gaseous Zn(OtBu)2⁻ (doublet, anion of: bis(tert-butoxo)zinc) was studied in ωB97X-D3(BJ), where its vibrational zero-point energy equals 6.795 eV.
Within RPBE//r2SCAN+rVV10, the reaction InH* + F* + H2(g) → InH2* + HF(g) at a top In atom (originally bonded to 6 F) on InF3(01-12) (1.17 nm² cell) (remark: not checked against measurements; a state may be metastable) is found to have a ΔE of ligand uptake of 0.52 eV.
gas-phase HfCl4⁺ production via e⁻ + HfCl4(CO) → HfCl4⁺ + CO + 2e⁻ was studied in ωB97M-V//ωB97X-D3(BJ) (remark: not checked against measurements), where its 0 K thermochemical threshold energy equals 11.64 eV.
Within r2SCAN on r2SCAN+rVV10 geometries, intact adsorbed W(CO)6 on bare Cu(111) (coverage 1.14 per nm²) (remark: at best metastable, as a reacted form is lower) is found to have a work function with the adsorbate present of 4.77 eV.
Within DFT-HSE06, H on the N site (H_N) in wurtzite InN (Δμi = 0 for all elements, relative to the elemental phases) (remark: an unsure finite-size correction; not checked against measurements) is found to have a defect formation energy E^f for a mid-gap Fermi level of -0.28 eV, a q minimizing the formation energy E_f(q) at EF = Eg/2 above the VBM of 2 e and a formation energy at the VBM for charge state +2 of -0.96 eV.
gaseous Al(tBu)Cl2 (name: (tert-butyl)dichloroaluminium) was studied in ωB97X-D3(BJ), where its q_Hirshfeld(Al) equals 0.53 e, its q_Hirshfeld(tBu) equals -0.11 e and its Hirshfeld charge q(Cl) per atom equals -0.21 e.
Within scalar-relativistic ωB97M-V, an isolated pair of neutral Ti and Ga atoms (lowest electronic state found, classical scattering by the repulsive part of the potential, by centre-of-mass energy) (remark: not checked against measurements) is found to have a momentum transfer cross-section σmt at a collision energy of 100 eV of 3.63 Å², a momentum transfer cross-section σmt at a collision energy of 300 eV of 2.14 Å², a momentum transfer cross-section σmt at a collision energy of 1000 eV of 1.08 Å² and a momentum transfer cross-section σmt at a collision energy of 3000 eV of 0.555 Å².
Within optB88-vdW//rev-vdW-DF2, CH3CCH3* dissociation to CH3CCH2* + H* on the CoSi(100) surface exposing both Co and Si (remark: the same calculation in rev-vdW-DF2 missed its lab check) is found to have an Ea from the adsorbed reactant of 0.27 eV.
The reaction Si-N + HF → Si-F + H-N of one molecule with one Si-N bond in amorphous SiOCN with 11% H (modelled as Si40O40N18C10H14) (at one 1.73 Å bond picked for a low transition state, with the attacked Si bonded to 2 O, 1 N and 1 C, and the leaving N to 3 Si at angles of 107° and 135° to the bond) was studied in PBE0-D3(BJ) on r2SCAN+rVV10 geometries (remark: not checked against measurements; the glass is a bond-switching model), where its energy of the unreacted molecule adjacent to the bond vs. the isolated molecule and guest-free glass equals -0.53 eV.
Y on the Sn site (Y_Sn) in rutile SnO2 in P42/mnm, #136 (minimum-energy configuration at every charge state) was studied in DFT-HSE06 (remark: not checked against measurements), where its relaxation volume for q = -1, EF at the VBM equals 10.2 Å³, its Ω_rel for q = -1 with EF at the conduction-band minimum equals 1.4 Å³, its biaxial strain coefficient of the formation energy ((001) plane, tensile strain positive) in charge state -1, Fermi energy at the valence-band maximum equals -139 meV/% and its linear coefficient of E_f(ε) for uniaxial stress in the [100] direction, ε > 0 in tension, charge state -1, εF at the VBM equals -29 meV/%.
Within r2SCAN+rVV10, wurtzite AlN with substitutional Hf (4.17% of cations) and substitutional C (4.17% of anions) (σ = 0, monodomain, single SQS configuration, Al46Hf2C2N46) (remark: not checked against measurements) is found to have an elastic constant C11 of 392 GPa, an elastic constant C12 of 147 GPa, an elastic constant C13 of 110 GPa, an elastic constant C33 of 354 GPa and an elastic constant C44 of 122 GPa.
outward diffusion of O at the Al/Sc-terminated Al3Sc(111) surface (1.1 O atoms/nm², from its most stable site 2.15 to 4.3 Å deep to that up to 2.15 Å deep) was studied in r2SCAN+rVV10 + harmonic transition-state theory on rescaled rev-vdW-DF2 geometries and vibrations (remark: not checked against measurements), where its log₁₀(k/s⁻¹) at 200 °C equals 11.4, its log₁₀(k/s⁻¹) at 300 °C equals 11.7 and its log₁₀(k/s⁻¹) at 400 °C equals 11.9.
Within r2SCAN+rVV10, (B, La)-codoped w-AlN with B on 12.5% and La on 12.5% of cation sites (fully relaxed, single Al36B6La6N48 SQS) is found to have a unit-cell volume per cation site of 22.41 Å³, a c/a axial ratio of 1.575 and a mean internal coordinate u of 0.3797.
Within r2SCAN on HSE06 geometries, the Hf self-interstitial (Hf_i) in monoclinic HfO2 in P21/c, #14 (charge +1, spin 1/2, about C1 symmetry, nucleus: O with 5 Hf at 2.15 to 2.47 Å and 1 O at 2.43 Å, 2.47 Å from the atom with the most spin) (remark: in a test radical the isotropic part was over 25% off the all-electron value) is found to have a ¹⁷O isotropic hyperfine coupling constant of -15.0 MHz and an anisotropic part b of the ¹⁷O hyperfine interaction (A∥ = a_iso + 2b) of -1.41 MHz.
Within DFT-PBEsol, the band of the Si-H stretch of SiH bonded to two Cl and Ge (one mode per cell) at the reacting site after the step SiH2Cl2(g) → SiHCl2* + H* (at neighbouring atoms of two dimers in one row (bare Ge and bare Ge)) on clean Si(001)-2×1 (2.4 nm² cell) (remark: not checked against measurements; the product may have lower forms; rough, from few k-points) is found to have an IR intensity per cell summed over both in-plane directions of 73 km/mol.
Within DFT-r2SCAN, As on Si's site next to O on C's site in 4H-SiC in P63mc (in its lowest form at each charge) (remark: not checked against measurements) is found to have an ε(2+/+) − Ev of 0.24 eV, a ∂(ε(+2/+1) − E_VBM)/∂P of 4 meV/GPa and a pressure derivative of the (+2/+1) level depth below the conduction-band minimum of -2 meV/GPa.